Calculated properties

## HfGeO4 (P-421m)
LDA results
orientationally averaged effective hole mass (harmonic average): 1.919 m_0

## SnSe₂, 2D slab, both in-plane lattice constants changed by +1.5%
GGA-PBE results
orientationally averaged effective hole mass (harmonic average): 0.378 m_0
strain energy: 4.393 meV/atom
mean in-plane 2D stress (positive = tensile): 1.033 N/m

## monoclinic RbK₅Cl₆ (C2/m), (100) biaxial strain, ε = +2.25%
PBE+D3 results
orientationally averaged effective hole mass (harmonic average): 1.822 m_0
strain energy: 2.503 meV/atom
⟨σ_∥⟩ (tension positive): 0.520 GPa

## TeMoO6 (P4/mbm), at 5 GPa
r²SCAN results
remark: doubtful
orientationally averaged effective hole mass (harmonic average): 1.681 m_0

## alpha-cristobalite SiO₂, under 3 GPa pressure
PBE+D3(BJ)-ATM results
orientationally averaged effective hole mass (harmonic average): 2.025 m_0

## cubic KLaHfZrO₆ (F-43m)
r²SCAN results
remark: doubtful
orientationally averaged effective hole mass (harmonic average): 1.365 m_0

## monoclinic HfPtS₄ (P2/m)
LDA results
orientationally averaged effective hole mass (harmonic average): 0.553 m_0

## tetragonal Ba₂ZrPbO₆ (P4/mmm), (001) biaxial strain, ε = -1.5%
GGA-PBE results
remark: doubtful: the gap is so narrow that the bands may be inverted
orientationally averaged effective hole mass (harmonic average): 1.504 m_0

## orthorhombic LaTaO₄, (001) biaxial strain, ε = +1.5%
LDA results
remark: doubtful
orientationally averaged effective hole mass (harmonic average): 2.315 m_0

## rhombohedral YInGa₂O₆ (R3)
GGA-PBEsol results
remark: doubtful
orientationally averaged effective hole mass (harmonic average): 3.123 m_0

## orthorhombic Zr₃Ge₃N₈ (Imm2), +2% uniaxial strain parallel to [001]
GGA-PBEsol results
remark: doubtful
orientationally averaged effective hole mass (harmonic average): 0.781 m_0

## LiAlH4 (I41/a)
LAK results
orientationally averaged effective hole mass (harmonic average): 3.696 m_0